When LaNiHg (space group Cmcm) is calculated with r²SCAN, the mass per unit volume is 9.71 g/cm^3, the energy relative to competing phases is 20 meV per atom, the cohesion energy is 3.44 eV per atom and the total density of states (TDOS) at E_F is 0.68 per eV per atom.
We ran r²SCAN on PbZrO4 (space group P2/c) and found that its mass per unit volume is 7.62 g/cm^3, its energy relative to competing phases is 35 meV per atom and its cohesion energy is 5.60 eV per atom.
When Y3MgIn2 (space group P-3m1) is calculated with r²SCAN, for the best-conducting or the mean polarisation (remark: above a zero of ε1 at 0.51 eV that is too damped to count), the energy ħω_pl of the lowest plasma resonance (highest-conductivity or mean polarisation) is 12.35 eV.
When the (20-21) SrPt5 surface (space group P6/mmm) is calculated with r²SCAN+rVV10, the workfunction is 4.32 eV.
When Ca2SiO4 (Pnma) is measured, the formation enthalpy is -2317.9 kJ/mol (gamma). We ran PBE0 on calcio-olivine (Ca2SiO4) and found that its ΔH_f is -3.19 eV per atom.
When Y2Ir5P2 (space group R-3m) is calculated with r²SCAN, the average volume per atom is 16.6 Å³/atom.
We ran PBEsol on Nd2NiMnO6 double perovskite and found that its fully quasi-harmonic average linear thermal expansivity at 300 K using the PBEsol functional is 7.0 ppm/°C and its fraction of the positive expansion contribution compensated by NTE modes (mode Grüneisen parameter γ_i < 0) at 300 K, calculated with PBEsol is 1 %.
When TmY15O24 (space group C2) is calculated with r²SCAN, the average volume per atom is 14.9 Å³/atom.
When Pb2EuI6 (space group R-3m) is calculated with r²SCAN+rVV10, the phonon mean free path at 50% cumulative lattice thermal conductivity at 300 K (BTE, r2SCAN) is 11.7 nm and the four-phonon scattering fraction for heat-carrying modes at 300 K from the Boltzmann transport equation with r2SCAN is 20.3 %.
When LiCd2InSe4 (space group Cm) (temperature: 300, carriers: holes, doping: 19) is calculated with r²SCAN, the AMSET p-type PF_best/PF_worst at 300 K and the optimal doping for the best axis is 1.8, the p-type zT_max at 300 K for an assumed κ_lat is 0.27, the DP constant for holes is 1.5 eV, the ion-clamped dielectric constant passed to AMSET is 5.8 and the total (electronic + ionic) dielectric constant passed to AMSET is 9.5.
We ran PBEsol on the (20-1) Cu2ZrTe3 surface (space group C2/m) and found that its workfunction is 4.44 eV.
When Mg3Rh4B2 (space group P2/m) is calculated with phonons alone in r²SCAN, at 300 K, the conduction-electron mean free path at 300 K calculated with r2SCAN plus any correction for spin-orbit interaction is 14.7 nm and the resistivity due to phonon scattering at 300 K, calculated with the r2SCAN functional and any correction for spin-orbit interaction is 15.00 μΩ·cm.